Within DFT-PBEsol, interstitial H at the coincidence interface of Al3Sc(111) with Si-terminated 3C-SiC(111) (one solute atom per 1.16 nm², with SiC strained 4.1% and 4.1% to fit a 4:13 surface-cell match at 13.9° rotation) (remark: the same calculation in r2SCAN missed its lab check; an idealized interface, with no sites tried inside the SiC; the conductor would break within itself first) is found to have a Rice-Wang change in the work of separation per solute atom (negative if embrittling) (solute on the Al3Sc fracture surface) of -0.37 eV. Within CCSD(T) with measured sublimation enthalpies, the reaction Rh(MeCp)(chd)(g) → Rh(s) + cyclo[C(CH2)CHCHCHCH](g) + C6H6(g) + 3/2 H2(g) (chd: 1,3-cyclohexadiene) is found to have a reaction enthalpy at 298 K of 1.07 eV. Within r2SCAN+rVV10, Ag adatom on free-standing N-doped monovacancy graphene, with the 3 atoms around the C vacancy replaced by N (as adsorbed) is found to have a Bader charge of Ag of 0.65 e, a Hirshfeld moment of Ag of 0.00 μB, a net spin moment of 0 μB and a shortest Ag-N distance of 2.28 Å. The etch step (*Ge)2(*GeH)GeF + HF(g) → (*Ge)2GeF2 + *GeH2 (HF breaking the Ge-Ge dimer bond) on germanium (100) surface in the 2×1 reconstruction with one hydrogen atom at each end of every dimer (in-plane cell area of 1.28 nm²) was studied in HSE06-D3(BJ)//r2SCAN+rVV10 (remark: its k-points omit Γ, so the gap may be too wide), where its calculated gap of the thin slab with its surface states (before the step) equals 1.75 eV, its highest occupied level of the slab (before the step, relative to vacuum) equals -5.40 eV, its lowest unoccupied level of the slab (before the step, relative to vacuum) equals -3.65 eV, its calculated gap of the thin slab with its surface states (at the transition state) equals 1.65 eV and its calculated gap of the thin slab with its surface states (with the products adsorbed) equals 1.83 eV. Within r2SCAN+rVV10, a 3-atom copper cluster adsorbed on the hydrogen-passivated 4H-SiC(0001) surface (one H per outermost Si) (best structure from the search, no reaction with the substrate) (remark: this method missed its lab check; rests on an intact structure that is metastable against reacting with the surface) is found to have a binding energy per atom against isolated adatoms (positive if bound) of 1.15 eV, an energy to detach one atom as an isolated adatom of 1.65 eV, an energy per atom relative to the bulk metal of 2.24 eV and a binding energy per atom against free atoms (positive if bound) of 1.90 eV. electron-attachment-induced OCH3 loss from gas-phase CHF2OCH3 giving CHF2⁻ (parent molecule: difluoromethyl methyl ether) was studied in r2SCAN-D4//ωB97X-D3(BJ) (remark: not checked against measurements), where its thermochemical threshold energy at 0 K equals 3.48 eV. Within PBEsol on r2SCAN+rVV10 geometries, a short-circuited Pt(111)/wurtzite Al0.67Sc0.33N(0001)/Pt(111) capacitor (8 cation planes thick, ordered alloy with zigzag chains of the rarer cation, fcc Pt strained to fit the film, abrupt single-domain model, with 1/3 N removed and 1/3 O added for each outermost cation at its top interface, polarized toward the top interface) (remark: not checked against measurements) is found to have a shift of the top interface's electron barrier from the stoichiometric interface's of -0.68 eV. The reaction Ru(tmm)(CO)3 → Ru(tmm)(CO)2* + CO (Ru(tmm)(CO)3 = tricarbonyl(trimethylenemethane)ruthenium) at a full inhibitor layer of trichloro(propyl)silane (bound by Si(nPr)Cl3 + H* → SiC3H7Cl2* + HCl; 2.6 per nm²) on amorphous Si3N4 surface with 4.3 NH2 nm⁻² and 4.3 NH nm⁻² (1.16 nm² supercell, gas pressure 10 Pa) was studied in transition-state theory on rev-vdW-DF2//r2SCAN+rVV10 (remark: not checked against measurements; a higher saddle may lie on the way; from a constrained structure, not a true saddle; its edge-sharing tetrahedra may be unusually reactive; one patch of a glass that a learned potential made; the slab has a lower form; with estimated vibrations), where its log10 of the net rate per site in s⁻¹, ignoring competing reactions (150 °C) equals -24.9, its log10 of the net rate per site in s⁻¹, ignoring competing reactions (250 °C) equals -20.2 and its log10 of the net rate per site in s⁻¹, ignoring competing reactions (350 °C) equals -17.0. The point defect Bi_Hf in monoclinic hafnium(IV) oxide (P21/c) (energetically preferred configuration in each charge state) was studied in DFT-HSE06 (remark: not checked against measurements), where its relaxation volume (charge -1, Fermi level at the valence band top) equals 12.1 Å³, its relaxation volume (charge -1, Fermi level at the conduction band bottom) equals 12.0 Å³, its slope of the formation energy with tensile biaxial strain in the (001) plane (charge -1, Fermi level at the valence band top) equals -228 meV/% and its slope of the formation energy with tensile strain under uniaxial stress along [100] (charge -1, Fermi level at the valence band top) equals -106 meV/%. Within HSE06 ΔSCF on r2SCAN+rVV10 geometries, a surface Al atom (bonded to 3 O, and to C of the adsorbate; 0.6 Å above the adsorbate-free surface's top heavy atom; one of 2 alike) beside reacted AlEt3 (split into C2H5Al (on O) and 2 × C2H5 (on Al)) on clean α-Al2O3(0001) (surface coverage 0.73 nm⁻²) (remark: its lab check passed, but had no case like this; its calibration, in a metal, may not carry over; other products may be lower) is found to have a core-level Al 2p3/2 binding energy (from the vacuum level of the adsorbate-free surface, calibrated to one measured line) of 77.38 eV. An O atom (bonded to 3 In; 3.42 Å from the defect) at an O vacancy holding one H (charge +1; as H on metal; the missing O was bonded to 4 In; nearest metals In at 2.2 Å, In at 2.2 Å, In at 2.5 Å, In at 3.1 Å and Zn at 3.4 Å) in amorphous multicomponent oxide with In, Ga and Zn cations in a mole ratio of 10:1:1 was studied in HSE06 on r2SCAN geometries (remark: such values missed their lab check; a learned potential made the glass), where its quadrupole coupling C_Q of ¹⁷O equals 6.52 MHz. Within r2SCAN+rVV10, rock salt GaN with Zn on 8.33% of the cation sites and Hf on 8.33% of the cation sites (stress-free, one quasi-random Ga40Zn4Hf4N48 cell) is found to have a volume per cation site of 19.30 Å³. Within r2SCAN+rVV10, AlN (wurtzite), Gd content 8.33% of cation sites ((0001) thin film under 0% biaxial strain, one quasirandom Al44Gd4N48 supercell, monodomain state) (remark: not checked against measurements) is found to have a piezoelectric constant e33 of 1.61 C/m², a piezoelectric constant e31 of -0.64 C/m², a piezoelectric constant e15 of -0.35 C/m² and a piezoelectric constant e31,f of a clamped film of -1.19 C/m². Within r2SCAN+rVV10, Ni(111) with adsorbed HCl and no other surface species or termination layer (molecularly adsorbed at 1.20 per nm²) (remark: at best metastable, as a reacted form is lower in r2SCAN+rVV10) is found to have a shortest bond from adsorbate Cl to surface Ni of 2.54 Å and a largest change in Cl-H bond length on adsorption of 0.015 Å. Within PBE0-D3(BJ), gaseous GaBr3(NMe3) is found to have a dipole moment of 6.44 D, a HOMO energy of -7.84 eV, a calculated HOMO-LUMO gap of 6.81 eV, a zero-point energy of 333.3 kJ/mol, a standard entropy at 298 K of 467 J/(mol K) and a harmonic wavenumber of the strongest infrared band of 315 cm-1. Within r2SCAN+rVV10, the reaction O(surface) + Cl2(g) → 2 Cl(surface) + 1/2 O2(g) on α-quartz SiO2(0001) after exchange of 3.5 O/nm² for Cl at a Cl:O ratio of 2:1, starting from the bare siloxane termination (cell area 1.44 nm²) (remark: not checked against measurements; a rebuilt layer, which a real surface needn't reach) is found to have a mean reaction energy (from zero up to this coverage) of 0.66 eV.